{"compound": "NbZrN2", "space_group": "P4/mmm", "system": "ε_biax = +3.6% in the (001) plane, all other strains zero", "method": "PBE", "mean distance to the nearest neighbour [Å]": 2.254, "shortest distance from N to its first shell of neighbours [Å]": 2.254, "longest distance from N to its first shell of neighbours [Å]": 2.335}
{"compound": "Co3Ir2", "space_group": "Immm", "system": "ε_biax = -2.25% in the (001) plane, all other strains zero", "method": "PBE", "mean distance to the nearest neighbour [Å]": 2.450, "shortest distance from Co to its first shell of neighbours [Å]": 2.365, "longest distance from Co to its first shell of neighbours [Å]": 2.775}
{"compound": "MoW2O9", "space_group": "Cmmm", "system": "ε_biax = -4.5% in the (010) plane, all other strains zero", "method": "PBEsol", "mean distance to the nearest neighbour [Å]": 1.843, "shortest distance from O to its first shell of neighbours [Å]": 1.816, "longest distance from O to its first shell of neighbours [Å]": 1.895}
{"compound": "PdNiGe", "space_group": "P4/nmm", "system": "in the IrPdGe lattice", "method": "PBEsol", "mean distance to the nearest neighbour [Å]": 2.469, "mean distance from the Ni site to its 12 nearest neighbours [Å]": 2.702}
{"compound": "ordered Si0.5Sn0.5", "space_group": "Cm", "system": "-3% axial strain along [010] at fixed cross-section", "method": "PBEsol", "mean distance to the nearest neighbour [Å]": 2.461, "shortest distance from Si to its first shell of neighbours [Å]": 2.333, "longest distance from Si to its first shell of neighbours [Å]": 2.583}
{"compound": "InTlP2", "space_group": "R3m", "system": "ε_biax = +2% in the (11-20) plane, all other strains zero", "method": "PBE", "mean distance to the nearest neighbour [Å]": 2.631, "shortest distance from P to its first shell of neighbours [Å]": 2.621, "longest distance from P to its first shell of neighbours [Å]": 2.693}
{"compound": "ordered Hf0.25Zr0.25Ti0.5Si", "space_group": "Pm", "system": "ε_biax = +1% in the (001) plane, all other strains zero", "method": "PBE", "mean distance to the nearest neighbour [Å]": 2.565, "shortest distance from Hf to its first shell of neighbours [Å]": 2.693, "longest distance from Hf to its first shell of neighbours [Å]": 2.854}
{"compound": "ordered Ta0.5Nb0.5C", "space_group": "P-6", "system": "in the TaNbN2 lattice", "method": "PBE", "mean distance to the nearest neighbour [Å]": 2.131, "mean distance from the C site to its 5 nearest neighbours [Å]": 2.149}
{"compound": "Sn", "space_group": "Fm-3m", "method": "PBEsol", "mean distance to the nearest neighbour [Å]": 3.351, "lattice constant a [Å]": 4.739, "mean distance from the Sn site to its 12 nearest neighbours [Å]": 3.351}
{"compound": "Al2FeLa3O9", "space_group": "P-3m1", "system": "[1-100]–[11-20] shear strain: +3.6%", "method": "PBE", "mean distance to the nearest neighbour [Å]": 2.048, "shortest distance from Fe to its first shell of neighbours [Å]": 1.980, "longest distance from Fe to its first shell of neighbours [Å]": 2.013}
{"compound": "Ta2VTiSi4", "space_group": "Pmm2", "system": "+6.75% shear strain between [010] and [001]", "method": "r2SCAN", "mean distance to the nearest neighbour [Å]": 2.539, "shortest distance from V to its first shell of neighbours [Å]": 2.485, "longest distance from V to its first shell of neighbours [Å]": 3.061}
{"compound": "Sn3Sr4", "space_group": "I-43d", "system": "in the Sr4Bi3 lattice", "method": "PBE", "mean distance to the nearest neighbour [Å]": 3.435, "mean distance from the Sn site to its 8 nearest neighbours [Å]": 3.540}
{"compound": "Pd2CaSi2", "space_group": "I4/mmm", "system": "in the YPd2Si2 lattice", "method": "PBE", "mean distance to the nearest neighbour [Å]": 2.564, "mean distance from the Ca site to its 16 nearest neighbours [Å]": 3.206}
{"compound": "CuCrAsCl", "space_group": "R3m", "system": "on the lattice of CuCrAsBr", "method": "PBE", "mean distance to the nearest neighbour [Å]": 2.426, "mean distance from the Cl site to its 6 nearest neighbours [Å]": 2.732}
{"compound": "Hf3VWC5", "space_group": "R3m", "system": "on the lattice of Ti3VWC5", "method": "r2SCAN", "mean distance to the nearest neighbour [Å]": 2.127, "mean distance from the Hf site to its 6 nearest neighbours [Å]": 2.189}
{"compound": "gamma-CuI", "space_group": "F-43m", "system": "ε_biax = -2.25% in the (111) plane, all other strains zero", "method": "PBEsol", "mean distance to the nearest neighbour [Å]": 2.535, "shortest distance from I to its first shell of neighbours [Å]": 2.535, "longest distance from I to its first shell of neighbours [Å]": 2.535}
{"compound": "MoScC2", "space_group": "P63/mmc", "system": "in the ScCrC2 lattice", "method": "PBEsol", "mean distance to the nearest neighbour [Å]": 2.066, "mean distance from the Mo site to its 6 nearest neighbours [Å]": 2.100}
{"compound": "Ge3SSe5", "system": "2D sheet, in the Pt3SSe5 lattice", "method": "LDA", "mean distance to the nearest neighbour [Å]": 2.522, "height between the outermost atoms [Å]": 2.957, "mean distance from the Ge site to its 6 nearest neighbours [Å]": 2.551}
{"compound": "Al6GaPAs6", "space_group": "Imm2", "system": "[010]–[100] shear strain: +1.5%", "method": "PBE", "mean distance to the nearest neighbour [Å]": 2.464, "shortest distance from Al to its first shell of neighbours [Å]": 2.417, "longest distance from Al to its first shell of neighbours [Å]": 2.478}
{"compound": "ordered InAl0.5Ga0.5O3", "space_group": "R3", "system": "ε_biax = -3% in the (0001) plane, all other strains zero", "method": "PBE", "mean distance to the nearest neighbour [Å]": 1.937, "shortest distance from In to its first shell of neighbours [Å]": 2.088, "longest distance from In to its first shell of neighbours [Å]": 2.269}
{"compound": "Ge2As2Te5", "space_group": "P-3m1", "system": "+4.5% biaxial strain in the (0001) plane, other dimensions held", "method": "rev-vdW-DF2", "mean distance to the nearest neighbour [Å]": 2.985, "shortest distance from Te to its first shell of neighbours [Å]": 2.916, "longest distance from Te to its first shell of neighbours [Å]": 3.103}
{"compound": "AlGaNAs", "space_group": "Pmm2", "system": "in the GaAlNSb lattice", "method": "r2SCAN", "mean distance to the nearest neighbour [Å]": 2.164, "mean distance from the As site to its 6 nearest neighbours [Å]": 2.787}
{"compound": "Ti2SrPbO6", "space_group": "Amm2", "system": "in the BaSrTi2O6 lattice", "method": "PBE", "mean distance to the nearest neighbour [Å]": 2.031, "mean distance from the Pb site to its 12 nearest neighbours [Å]": 2.870}
{"compound": "TaCa2ScO6", "space_group": "Pmm2", "system": "in the ScPb2TaO6 lattice", "method": "PBE", "mean distance to the nearest neighbour [Å]": 2.037, "mean distance from the Ca site to its 6 nearest neighbours [Å]": 2.560}
{"compound": "PdPtSi2", "space_group": "Pmc21", "system": "ε_biax = -3% in the (001) plane, all other strains zero", "method": "PBE", "mean distance to the nearest neighbour [Å]": 2.426, "shortest distance from Pt to its first shell of neighbours [Å]": 2.419, "longest distance from Pt to its first shell of neighbours [Å]": 2.913}
{"compound": "GaInNSb", "space_group": "P3m1", "system": "in the InAlNSb lattice", "method": "r2SCAN", "mean distance to the nearest neighbour [Å]": 2.190, "mean distance from the Ga site to its first shell of neighbours [Å]": 1.939}
{"compound": "RuAs4", "space_group": "P21/c", "system": "ε_biax = +2% in the (100) plane, all other strains zero", "method": "PBE", "mean distance to the nearest neighbour [Å]": 2.486, "shortest distance from As to its first shell of neighbours [Å]": 2.471, "longest distance from As to its first shell of neighbours [Å]": 2.646}
{"compound": "Ir2PdPtSi4", "space_group": "Pm", "system": "in the PtPdNi2Si4 lattice", "method": "PBE", "mean distance to the nearest neighbour [Å]": 2.381, "mean distance from the Ir site to its 10 nearest neighbours [Å]": 2.580}
{"compound": "ordered Si0.125Ge0.875", "space_group": "Amm2", "system": "[100]–[010] shear strain: +1.2%", "method": "PBE", "mean distance to the nearest neighbour [Å]": 2.459, "shortest distance from Ge to its first shell of neighbours [Å]": 2.440, "longest distance from Ge to its first shell of neighbours [Å]": 2.498}
{"compound": "K2CaC2O6", "space_group": "R-3m", "system": "-1.5% biaxial strain in the (0001) plane, other dimensions held", "method": "PBE", "mean distance to the nearest neighbour [Å]": 1.670, "shortest distance from Ca to its first shell of neighbours [Å]": 2.323, "longest distance from Ca to its first shell of neighbours [Å]": 2.323}
{"compound": "ReNbB", "space_group": "Fmmm", "system": "+3% axial strain along [001] at fixed cross-section", "method": "PBE", "mean distance to the nearest neighbour [Å]": 2.407, "shortest distance from Nb to its first shell of neighbours [Å]": 2.468, "longest distance from Nb to its first shell of neighbours [Å]": 3.111}
{"compound": "SnFe2PbO6", "space_group": "R3", "system": "-2.4% axial strain along [0001] at fixed cross-section", "method": "PBEsol", "mean distance to the nearest neighbour [Å]": 1.999, "shortest distance from Pb to its first shell of neighbours [Å]": 2.401, "longest distance from Pb to its first shell of neighbours [Å]": 2.575}